r2SCAN+U gives triclinic Fe11O32P8Ti [No. 1] a formation energy of -2.19 eV per atom.